Computed values

PBE gives trigonal YLuO3 in P3m1 (+3.6% biaxial strain in the (0001) plane, other dimensions held) a nearest-neighbor distance averaged over all atoms of 2.297 Å, a shortest O–neighbor distance in the first coordination shell of 2.209 Å and a distance from O to its farthest first-shell neighbor of 2.656 Å.